{"formula": "intermetallic Mn2Fe3Al4", "sg": "P-3m1", "case": "at 12 GPa", "xc": "HSE06", "remark": "doubtful", "theoretical energy gap [eV]": 0.0}
{"formula": "intermetallic TiZnCd2", "sg": "P4/mmm", "case": "on the lattice of TiZnIn2", "xc": "HSE03", "remark": "doubtful: differences from other cells or methods may come from unequal k-meshes, smearings or other settings", "second-order elastic constant C44 [GPa]": 55.02}